Formula  Symmetry  System  Functional  Remark  Result  experimental value
In6PAs5  P-4m2, #115  -  r²SCAN  without LO-TO splitting  maximum zone-center phonon frequency (no LO-TO splitting) 307 1/cm  -
Y2SbTe  C2/m, #12  -  r2SCAN+D3(BJ)-ATM  -  atomic volume 29.3 Å^3/atom  -
ScTa2Ru3  P4/mmm, #123  -  r²SCAN  -  ρλ along the c-axis 38.69 10⁻¹⁶ Ω m²  -
La2InCd  P4/mmm, #123  -  SCAN  -  calculated bandgap 0.00 eV  -
MgPbSeS  P1, #1  -  rMS-RPBEl  -  reciprocal of the direction-averaged inverse hole effective mass 0.771 m0  -
Ga2SbTeSe3  Cm, #8  -  HSE  -  atomic volume 28.1 Å^3/atom  -
MgCdSeS  Pc, #7  -  GGA-PBEsol  -  atomic volume 24.4 Å^3/atom  -
WPt3  I4/mmm, #139  -  DFT-LDA  -  atomic volume 14.7 Å^3/atom  -
K3NaS2  P-4m2  -  GGA-PBEsol  doubtful: two programs disagree under PBEsol  reciprocal of the direction-averaged inverse hole effective mass 3.137 m0  -
cotunnite (PbCl2)  Pnma  -  r²SCAN  -  elastic-constant Debye temperature T_D 154.8 K  Debye temperature 148.7 K (orthorhombic, single crystal, 298 K, from elastic constants, isotropic Hill average from single-crystal elastic constants, Brillouin scattering)
Ga4AlPAs4  R3m, #160  -  GGA-PBEsol  -  wavenumber of the lowest-lying optical phonon at the Brillouin zone centre (negative if imaginary) 45.05 1/cm  -
VMo  Pm-3m, #221  SL with (m, n) = (1, 1)  GGA-PBEsol  -  electron MFP at 300 K 12.30 nm  -
WAlO4  C2/m  +1% biaxial strain in the (010) plane  HSE  -  longest W bond length in the first coordination shell 2.019 Å; strain perpendicular to the (010) plane -0.563 %  -
AlBN2  R3m, #160  +2.25% shear, axes [1-100] and [0001]  GGA-PBEsol  -  strain energy 1.544 meV/atom; tangential stress 2.734 GPa  -
La2CoNiSe6  R-3, #148  -  HISS+SOC  -  atomic volume 21.7 Å^3/atom  -
Co4Al3GaGe4  I4mm, #107  -  PET-OMat-S (machine-learned potential)  -  atomic volume 14.4 Å^3/atom  -
ScAgZn2  Fm-3m  -  r²SCAN  -  atomic volume 16.4 Å^3/atom  -
Ba2AuO4  I4/mmm  -  WC  -  formation energy -1.88 eV per atom  -
B2 PdAl  Pm-3m  +3.38% shear strain between [110] and [001]  DFT-LDA  -  calculated bandgap 0.00 eV  -
RuRh4Ti5  P4/mmm, #123  -  optB88-vdW  -  formation energy -0.75 eV per atom  -
SnCl3  C2/m  at 8 GPa  PET-OMAD-S+D3(BJ) (machine-learned potential)  doubtful: the cells may differ in a second way, such as a distortion that only some of them made, so their differences needn't come from the stated change; without LO-TO splitting  maximum zone-center phonon frequency (no LO-TO splitting) 385 1/cm  -
Na2SiS3  Cmc21  -  MACE-MPA-0 (machine-learned potential)  -  bulk elastic modulus 30 GPa  -
RbCuCl2  C2/m, #12  -  r²SCAN  -  atomic volume 40.3 Å^3/atom  -
Be2Zn  Fd-3m, #227  -  N12  -  atomic volume 9.9 Å^3/atom  -
SrMnGe  P4/nmm, #129  -  PBEsol+SOC  -  magnetization M 0.73 μ_B/atom  -
Te2Se  R3m  at 1 GPa  PET-MAD-S 1.6+D3(BJ) (machine-learned potential)  without LO-TO splitting  maximum zone-center phonon frequency (no LO-TO splitting) 223 1/cm  -
HgZnSTe  I2_12_12_1, #24  -  r²SCAN  -  atomic volume 26.9 Å^3/atom  -
TiVAl6  P4/mmm  -  r2SCAN+SOC  -  atomic volume 15.0 Å^3/atom  -
YPdP  P6_3/mmc, #194  in the LaPdP lattice  r²SCAN  without LO-TO splitting  maximum zone-center phonon frequency (no LO-TO splitting) 237 1/cm  -
Li2Cu2SeTe  P-6m2  -  HSE  -  formation energy -0.68 eV per atom  -
TiPdNiSn  F-43m  -  HSE  -  DOS near E_F (about ±0.2 eV) 0.409 states/eV per atom; average electron speed at the Fermi level 4.814 10⁵ m/s; VRH shear modulus G 31.03 GPa; E_Hill 87.69 GPa; elastic stiffness constant C11 176.9 GPa; elastic stiffness constant C12 162.9 GPa  -
Sr2BiBr2  I4/mmm  -  GAM  without LO-TO splitting  maximum zone-center phonon frequency (no LO-TO splitting) 156 1/cm  -